First-principles data

r2SCAN+rVV10 gives C12H9Cl2CuN3S (Cc) a number of electrons in occupied 1s states per H atom of 0.6, an occupied H 1s band center relative to the valence band maximum of -6.82 eV, a number of electrons in occupied 3p states per S atom of 3.6, an occupied S 3p band center relative to the valence band maximum of -4.16 eV, a number of electrons in occupied 3p states per Cl atom of 5.6 and an occupied Cl 3p band center relative to the valence band maximum of -2.49 eV.